DFT results

Compound & Case & Theory & Remark & Result \\
\hline
near-interface O vacancy in polar-face SiO$_{2}$/4H-SiC interface model 3 & depth 0.8 Å in a-SiO$_{2}$ from interface 1, on Si-face 4H-SiC (0001), site with 2 Si bonds & r²SCAN & one site in one model; the same calculation in HSE06 missed its lab check & disproportionation energy U_eff for 2 D^q → D^(q+1) + D^(q−1), q = +1 -1.55 eV \\
Cl_i point defect near the interface of a-HfO$_{2}$ on a-InGaZn$_{4}$O$_{7}$ & 3.2 Å into the amorphous InGaZn4O7 from interface 2, bonded to 3 Hf + 1 In + 1 Zn at charge +3, bonded to 2 Zn at charge -1 & r²SCAN & one site in one model; not converged with the cell's size; the same calculation in HSE06 missed its lab check & disproportionation energy U_eff for 2 D^q → D^(q+1) + D^(q−1), q = 0 0.17 eV \\